Relaxed structures from a DFT study of Cu on Ga's site at the perfect basal screw dislocation in GaN (P63mc)

They can include metastable forms and reference structures, such as a clean host or a free molecule. Learned potentials proposed many of the starting structures, and made any amorphous part.

The defect in the dipole's cell (CuGa287N288, charge -2), relaxed in r2SCAN:
576
Lattice="16.6421 -15.5336 1.5917 16.5744 15.5336 -1.592 0 0 12.7345" pbc="T T T"
N 23.26 7.445 -0.694
Ga 10.364 8.078 -0.619
N 12.205 7.444 -0.47
Ga 21.435 8.083 -0.523
N 21.432 10.046 -0.499
Ga 12.206 10.67 -0.483
N 21.423 4.874 -0.407
Ga 12.219 5.496 -0.413
N 17.732 7.46 -0.409
Ga 15.895 8.092 -0.398
N 15.895 10.042 -0.401
Ga 17.735 10.68 -0.399
N 15.9 4.865 -0.311
Ga 17.742 5.507 -0.325
N 17.731 12.632 -0.326
Ga 15.89 13.269 -0.301
N 12.203 2.258 -0.18
Ga 21.384 2.915 -0.212
N 17.721 2.277 -0.131
Ga 15.895 2.915 -0.142
N 15.932 -0.317 0.143
Ga 17.768 0.331 0.122
N 21.42 -0.351 0.238
Ga 12.243 0.313 0.183
N 3.861 2.272 0.206
Ga 29.715 2.909 0.16
N 17.775 -2.902 0.332
Ga 15.939 -2.266 0.303
Ga 23.233 0.331 0.346
N 26.003 2.239 0.333
N 12.249 -2.92 0.389
Ga 21.46 -2.279 0.441
N 10.431 -0.329 0.378
Ga 10.415 -2.276 0.529
N 10.408 -5.502 0.645
Ga 7.61 2.898 0.563
N 7.613 4.847 0.614
Ga 26.043 5.472 0.588
Ga 23.311 -4.851 0.674
N 23.297 -2.909 0.667
Ga 6.702 -4.862 0.929
Ga 24.198 8.071 0.865
N 27.013 -5.511 0.953
N 6.69 -2.898 0.96
Ga 24.217 2.897 1.001
N 24.218 4.851 0.959
Ga 9.443 5.485 0.969
N 9.43 7.434 0.959
Ga 27.014 -2.266 1.072
N 20.494 7.463 1.086
Ga 13.131 8.087 1.128
N 13.134 10.033 1.115
Ga 20.504 10.675 1.108
N 28.853 -2.921 1.207
Ga 4.854 -2.277 1.17
N 27.035 -0.33 1.231
N 9.392 2.242 1.246
N 13.144 4.856 1.202
Ga 20.505 5.507 1.179
N 14.97 7.453 1.194
Ga 18.66 8.093 1.175
N 18.66 10.047 1.184
Ga 14.971 10.678 1.192
Ga 6.646 0.343 1.314
N 18.656 4.876 1.276
Ga 14.981 5.502 1.267
N 14.972 12.626 1.277
Ga 18.656 13.267 1.273
N 4.839 -0.323 1.387
Ga 28.838 0.32 1.409
N 20.43 2.27 1.423
Ga 13.136 2.909 1.402
N 32.536 -0.316 1.451
Ga 1.145 0.329 1.476
N 14.966 2.27 1.466
Ga 18.633 2.923 1.451
N 14.995 -13.259 1.711
Ga 18.678 -12.612 1.745
N 18.675 -0.318 1.749
Ga 15.006 0.321 1.717
N 13.178 -0.325 1.79
Ga 20.507 0.339 1.772
N 28.818 2.264 1.759
Ga 4.795 2.923 1.837
N 18.7 -10.662 1.907
Ga 15.006 -10.034 1.907
N 15.014 -2.909 1.911
Ga 18.697 -2.263 1.921
Ga 26.98 2.904 1.904
N 13.177 -10.673 1.964
Ga 20.535 -10.021 1.999
N 15.012 -8.08 1.987
Ga 13.165 -7.454 2.047
Ga 18.697 -7.437 2.01
N 18.7 -5.49 2.005
Ga 15.013 -4.86 1.992
N 20.528 -2.91 2.037
Ga 13.175 -2.275 1.954
Ga 9.447 0.312 1.96
N 6.59 2.237 2.025
N 20.536 -8.075 2.101
N 13.176 -5.5 2.069
Ga 20.542 -4.854 2.086
N 24.288 -0.326 2.09
N 9.466 -8.094 2.217
Ga 9.473 -4.866 2.248
N 9.465 -2.909 2.162
N 26.997 4.854 2.15
Ga 6.664 5.487 2.196
Ga 24.236 -7.45 2.312
N 24.243 -5.502 2.288
Ga 24.247 -2.254 2.269
N 7.636 -5.495 2.501
Ga 26.08 -4.858 2.529
Ga 7.641 -2.265 2.54
N 23.266 7.444 2.484
N 26.074 -2.917 2.625
N 10.386 4.845 2.601
Ga 23.275 5.478 2.558
Ga 10.363 8.082 2.565
N 12.204 7.446 2.713
Ga 21.433 8.085 2.659
N 21.434 10.045 2.683
Ga 12.205 10.672 2.701
N 3.92 -2.902 2.762
Ga 29.772 -2.267 2.823
N 7.689 -0.318 2.754
Ga 26.045 0.329 2.824
N 23.192 2.236 2.792
Ga 10.377 2.902 2.836
N 21.427 4.877 2.772
Ga 12.218 5.497 2.77
N 17.731 7.461 2.775
Ga 15.894 8.092 2.786
N 15.896 10.043 2.782
Ga 17.736 10.68 2.784
N 15.898 4.866 2.873
Ga 17.739 5.509 2.86
N 17.733 12.632 2.857
Ga 15.892 13.268 2.883
N 2.079 -0.316 3.041
N 29.784 -0.322 2.986
Ga 3.902 0.336 3.027
N 12.202 2.259 3.003
Ga 15.887 2.916 3.047
Ga 21.408 2.917 2.951
Ga 31.604 0.325 3.06
N 17.708 2.277 3.065
N 17.757 -13.258 3.314
Ga 15.92 -12.617 3.314
N 15.926 -0.317 3.33
Ga 17.759 0.332 3.314
N 21.442 -0.32 3.418
Ga 12.244 0.313 3.367
N 3.862 2.273 3.388
Ga 29.744 2.914 3.353
N 15.94 -10.666 3.485
Ga 17.773 -10.024 3.503
N 17.772 -2.901 3.522
Ga 15.935 -2.266 3.489
Ga 23.254 0.367 3.526
N 26.009 2.258 3.503
N 21.465 -10.66 3.592
Ga 12.248 -10.037 3.579
N 12.244 -8.081 3.649
N 17.775 -8.074 3.594
Ga 15.933 -7.442 3.578
N 15.938 -5.491 3.587
Ga 17.778 -4.85 3.589
N 12.25 -2.919 3.573
Ga 21.467 -2.262 3.626
N 10.432 -0.328 3.561
Ga 21.468 -7.439 3.709
N 21.472 -5.491 3.695
Ga 12.247 -4.87 3.666
Ga 10.416 -2.275 3.712
Ga 7.609 2.899 3.747
Ga 10.397 -7.457 3.792
N 10.408 -5.499 3.827
N 7.612 4.847 3.798
Ga 26.053 5.489 3.784
N 23.303 -8.096 3.881
Ga 23.312 -4.843 3.859
N 23.3 -2.896 3.85
N 27.011 -5.505 4.135
Ga 6.702 -4.855 4.112
N 6.69 -2.895 4.143
N 24.226 4.869 4.143
N 9.429 7.436 4.142
Ga 24.202 8.08 4.052
Ga 24.217 2.912 4.228
Ga 9.443 5.487 4.152
Ga 27.013 -2.26 4.255
N 20.495 7.465 4.267
Ga 13.13 8.087 4.312
N 13.135 10.033 4.297
Ga 20.504 10.677 4.291
N 28.852 -2.918 4.389
Ga 4.853 -2.275 4.353
N 27.034 -0.322 4.405
N 9.392 2.243 4.429
N 13.142 4.857 4.385
Ga 20.504 5.51 4.365
N 14.969 7.454 4.377
Ga 18.66 8.095 4.358
N 18.66 10.048 4.367
Ga 14.971 10.678 4.376
Ga 6.645 0.345 4.498
N 18.659 4.877 4.457
Ga 14.978 5.504 4.45
N 14.974 12.626 4.459
Ga 18.656 13.267 4.458
N 4.838 -0.321 4.57
N 32.54 -0.317 4.633
Ga 28.842 0.322 4.592
N 20.463 2.281 4.589
Ga 13.131 2.91 4.587
Ga 18.649 2.923 4.629
Ga 1.148 0.329 4.659
N 14.959 2.27 4.652
N 15.009 -13.26 4.894
Ga 18.681 -12.611 4.926
N 18.688 -0.31 4.931
Ga 15.004 0.322 4.904
N 28.829 2.268 4.933
N 13.177 -0.324 4.976
Ga 20.522 0.351 4.964
Ga 4.794 2.924 5.021
N 13.186 -10.669 5.148
N 18.701 -10.66 5.089
Ga 15.015 -10.029 5.091
N 15.013 -2.907 5.097
Ga 13.175 -2.274 5.139
Ga 18.702 -2.257 5.106
Ga 9.447 0.313 5.144
Ga 26.993 2.912 5.091
Ga 20.536 -10.02 5.182
N 15.014 -8.076 5.171
Ga 13.17 -7.447 5.232
Ga 18.699 -7.434 5.193
N 18.704 -5.485 5.189
Ga 15.015 -4.857 5.177
N 20.536 -2.895 5.221
N 6.589 2.237 5.208
N 20.537 -8.073 5.285
N 13.177 -5.496 5.253
Ga 20.546 -4.843 5.271
N 9.465 -2.907 5.345
N 24.282 -0.298 5.273
N 27.007 4.862 5.332
N 9.468 -8.083 5.401
Ga 9.474 -4.862 5.432
Ga 6.663 5.488 5.379
Ga 24.235 -7.447 5.496
N 24.242 -5.498 5.471
Ga 24.245 -2.232 5.457
N 7.636 -5.491 5.682
Ga 26.078 -4.852 5.712
Ga 7.641 -2.262 5.724
N 23.266 7.456 5.663
Ga 10.363 8.083 5.747
N 26.071 -2.91 5.806
N 10.386 4.845 5.784
Ga 23.278 5.493 5.752
Ga 21.431 8.09 5.844
N 3.92 -2.901 5.945
N 7.688 -0.316 5.938
N 23.223 2.277 5.911
N 12.204 7.446 5.896
N 21.433 10.049 5.867
Ga 12.207 10.671 5.884
Ga 29.774 -2.267 6.007
Ga 26.051 0.337 6.012
Ga 10.376 2.902 6.02
N 21.429 4.89 5.954
Ga 12.217 5.498 5.954
Ga 17.737 5.511 6.042
N 17.73 7.463 5.956
Ga 15.893 8.093 5.969
N 15.895 10.043 5.966
Ga 17.734 10.681 5.968
N 17.731 12.633 6.041
Ga 21.425 2.93 6.134
N 15.897 4.867 6.054
Ga 15.89 13.269 6.068
N 2.077 -0.315 6.227
N 29.792 -0.323 6.163
Ga 3.9 0.337 6.212
Ga 31.609 0.326 6.242
N 12.2 2.259 6.188
N 17.711 2.28 6.238
Ga 15.889 2.917 6.226
N 17.766 -13.258 6.496
Ga 15.933 -12.615 6.497
N 15.933 -0.315 6.513
Ga 17.769 0.336 6.5
Ga 29.762 2.919 6.53
N 21.461 -0.3 6.602
Ga 12.243 0.314 6.552
N 3.861 2.273 6.573
N 15.946 -10.664 6.669
Ga 17.777 -10.022 6.687
N 17.777 -2.897 6.706
Ga 15.939 -2.264 6.673
N 10.431 -0.327 6.745
N 26.026 2.259 6.658
N 21.464 -10.66 6.775
Ga 12.256 -10.031 6.765
N 12.247 -8.076 6.831
N 17.778 -8.072 6.777
Ga 15.936 -7.439 6.763
N 15.941 -5.488 6.77
Ga 17.781 -4.845 6.773
N 12.25 -2.917 6.757
Ga 21.478 -2.243 6.812
Ga 23.271 0.412 6.75
Ga 21.468 -7.436 6.893
N 21.474 -5.487 6.878
Ga 12.248 -4.867 6.851
Ga 10.415 -2.274 6.897
Ga 7.608 2.898 6.93
Ga 10.401 -7.451 6.98
N 10.409 -5.494 7.01
Ga 23.314 -4.836 7.042
N 23.305 -2.891 7.034
N 7.612 4.847 6.981
Ga 26.058 5.494 6.974
N 23.302 -8.095 7.064
Ga 24.202 8.081 7.239
N 27.012 -5.505 7.315
Ga 6.702 -4.853 7.297
N 6.69 -2.893 7.326
N 24.234 4.888 7.317
Ga 9.442 5.486 7.335
N 9.43 7.435 7.325
Ga 27.018 -2.261 7.438
Ga 24.241 2.932 7.413
N 20.491 7.471 7.447
Ga 4.853 -2.275 7.537
Ga 20.5 5.516 7.547
Ga 13.131 8.086 7.495
Ga 18.658 8.096 7.541
N 13.135 10.031 7.481
Ga 20.502 10.677 7.476
N 28.856 -2.921 7.572
N 27.054 -0.333 7.574
N 9.391 2.243 7.614
N 13.143 4.857 7.569
N 18.652 4.884 7.637
Ga 14.98 5.503 7.634
N 14.971 7.454 7.561
N 18.658 10.05 7.551
Ga 14.97 10.679 7.56
N 14.971 12.626 7.644
Ga 18.655 13.267 7.641
Ga 6.645 0.344 7.683
N 4.838 -0.321 7.754
N 32.535 -0.316 7.82
Ga 1.144 0.329 7.845
Ga 28.852 0.326 7.77
N 14.963 2.272 7.835
N 20.445 2.296 7.752
Ga 13.134 2.91 7.77
Ga 18.644 2.93 7.805
N 15.024 -13.26 8.071
Ga 18.679 -12.612 8.114
N 18.703 -0.305 8.115
Ga 15.006 0.323 8.086
N 28.863 2.266 8.095
N 13.178 -0.324 8.159
Ga 20.545 0.373 8.152
Ga 4.793 2.923 8.205
N 13.192 -10.665 8.329
N 18.701 -10.661 8.274
Ga 15.019 -10.027 8.276
N 15.014 -2.907 8.279
Ga 13.176 -2.274 8.323
Ga 18.71 -2.251 8.289
Ga 9.446 0.312 8.329
Ga 27.016 2.894 8.263
Ga 20.535 -10.021 8.365
N 15.017 -8.075 8.354
Ga 13.171 -7.448 8.419
Ga 18.7 -7.432 8.377
N 13.178 -5.495 8.437
N 18.707 -5.483 8.373
Ga 15.015 -4.857 8.361
N 20.544 -2.887 8.405
N 6.589 2.237 8.393
N 20.537 -8.075 8.467
Ga 20.549 -4.836 8.454
N 9.465 -2.906 8.529
N 24.322 -0.316 8.452
N 27.008 4.856 8.512
N 9.47 -8.077 8.582
Ga 9.475 -4.862 8.618
Ga 24.256 -2.229 8.645
Ga 6.663 5.486 8.563
Ga 24.236 -7.448 8.678
N 24.244 -5.5 8.652
N 23.259 7.462 8.838
N 7.637 -5.487 8.865
Ga 26.081 -4.855 8.896
Ga 7.641 -2.264 8.909
N 23.161 2.219 8.883
Ga 23.283 5.479 8.948
Ga 10.364 8.079 8.931
N 26.081 -2.918 8.991
N 10.387 4.845 8.968
Ga 21.432 8.087 9.026
N 3.919 -2.901 9.128
N 7.688 -0.317 9.122
N 21.417 4.9 9.131
Ga 12.218 5.496 9.137
N 12.205 7.444 9.081
N 17.731 7.463 9.142
N 15.895 10.043 9.15
N 21.43 10.049 9.051
Ga 12.207 10.668 9.068
Ga 29.77 -2.266 9.192
Ga 26.089 0.344 9.187
Ga 10.377 2.902 9.203
N 15.899 4.867 9.239
Ga 17.741 5.511 9.227
Ga 15.895 8.093 9.153
Ga 17.734 10.681 9.152
N 17.731 12.633 9.225
Ga 21.455 2.946 9.289
Ga 15.889 13.269 9.251
N 2.076 -0.315 9.411
N 29.78 -0.322 9.356
Ga 3.9 0.336 9.396
Ga 31.598 0.326 9.43
N 12.202 2.259 9.371
N 17.717 2.28 9.422
Ga 15.894 2.917 9.411
N 17.76 -13.258 9.683
Ga 15.923 -12.618 9.689
N 15.934 -0.315 9.695
Ga 12.243 0.313 9.735
Ga 17.77 0.335 9.676
Ga 29.726 2.904 9.73
N 21.499 -0.286 9.784
N 26.09 2.197 9.757
N 3.86 2.272 9.757
N 15.943 -10.666 9.855
Ga 17.774 -10.024 9.872
Ga 15.935 -7.441 9.948
N 12.25 -2.919 9.94
N 17.776 -2.898 9.885
Ga 15.939 -2.264 9.855
N 10.431 -0.328 9.929
Ga 23.329 0.499 9.885
N 21.464 -10.661 9.959
Ga 12.249 -10.037 9.951
N 12.248 -8.079 10.014
N 17.777 -8.074 9.96
N 15.941 -5.49 9.954
Ga 12.246 -4.87 10.036
Ga 17.78 -4.847 9.955
Ga 21.494 -2.23 9.993
Ga 21.468 -7.441 10.074
N 21.475 -5.494 10.057
Ga 10.415 -2.276 10.082
Ga 7.609 2.898 10.114
Ga 26.001 5.449 10.15
N 23.303 -8.098 10.247
Ga 10.399 -7.46 10.169
N 10.409 -5.497 10.195
Ga 23.314 -4.844 10.223
N 23.31 -2.903 10.216
N 7.612 4.846 10.165
Ga 24.2 8.056 10.42
N 27.012 -5.51 10.5
Ga 6.701 -4.86 10.483
N 6.69 -2.897 10.511
N 24.202 4.886 10.492
Ga 9.443 5.485 10.519
N 9.43 7.434 10.509
Ga 27.015 -2.27 10.628
N 20.494 7.465 10.636
Ga 4.853 -2.277 10.721
Cu 23.929 2.767 10.674
Ga 20.509 5.506 10.733
N 14.971 7.453 10.745
Ga 13.132 8.085 10.68
Ga 18.662 8.093 10.726
N 13.135 10.031 10.666
N 18.659 10.048 10.735
Ga 14.97 10.678 10.744
Ga 20.502 10.675 10.66
N 28.856 -2.925 10.758
N 27.039 -0.348 10.792
N 9.392 2.243 10.797
N 13.144 4.856 10.753
N 18.658 4.877 10.824
Ga 14.981 5.502 10.818
N 14.971 12.626 10.828
Ga 18.655 13.267 10.825
N 4.838 -0.322 10.938
Ga 6.645 0.343 10.866
N 20.473 2.282 10.936
N 32.534 -0.316 11.004
Ga 1.143 0.329 11.028
Ga 28.826 0.331 10.964
N 14.964 2.27 11.017
Ga 13.135 2.909 10.953
Ga 18.661 2.923 10.985
N 15.004 -13.261 11.265
Ga 18.678 -12.613 11.298
N 13.179 -0.325 11.341
N 18.697 -0.311 11.292
Ga 15.006 0.322 11.268
Ga 20.539 0.35 11.315
N 28.786 2.27 11.306
Ga 4.794 2.923 11.389
Ga 26.866 2.881 11.39
N 13.183 -10.675 11.518
N 18.7 -10.662 11.458
Ga 15.01 -10.034 11.461
Ga 20.535 -10.022 11.549
N 15.014 -8.08 11.538
Ga 15.013 -4.859 11.544
N 15.014 -2.908 11.461
Ga 13.176 -2.275 11.506
Ga 18.708 -2.258 11.467
Ga 9.447 0.311 11.512
Ga 13.167 -7.454 11.604
Ga 18.698 -7.436 11.56
N 13.177 -5.5 11.622
N 18.703 -5.488 11.555
Ga 20.546 -4.849 11.629
N 20.539 -2.904 11.571
N 6.589 2.236 11.576
N 20.537 -8.076 11.65
N 9.465 -2.911 11.713
N 24.308 -0.344 11.668
N 26.982 4.834 11.696
Ga 6.663 5.486 11.747
N 9.47 -8.091 11.764
N 24.243 -5.505 11.837
Ga 9.471 -4.87 11.801
Ga 24.254 -2.257 11.825
Ga 24.235 -7.452 11.862
N 7.635 -5.5 12.051
Ga 26.081 -4.865 12.081
Ga 7.641 -2.266 12.092
Ga 23.288 5.449 12.075
N 26.078 -2.93 12.181
N 10.387 4.844 12.152
N 3.919 -2.901 12.313
N 7.688 -0.318 12.305
Ga 29.77 -2.266 12.373
Ga 26.035 0.318 12.381
Ga 10.378 2.901 12.387
N 29.781 -0.321 12.538
N 23.098 2.157 12.455
N 2.077 -0.315 12.594
Ga 3.9 0.336 12.579
Ga 31.598 0.327 12.612
N 17.757 -13.258 12.867
Ga 15.919 -12.619 12.871
N 15.941 -10.668 13.039
N 21.464 -10.661 13.143
Ga 12.227 -10.055 13.128
Ga 17.772 -10.025 13.055
N 17.775 -8.076 13.144
Ga 15.933 -7.443 13.131
N 15.939 -5.492 13.137
Ga 17.779 -4.851 13.137
N 12.241 -8.091 13.199
N 21.469 -5.494 13.242
Ga 12.245 -4.871 13.218
Ga 10.394 -7.465 13.341
Ga 21.466 -7.442 13.258
N 23.302 -8.097 13.432
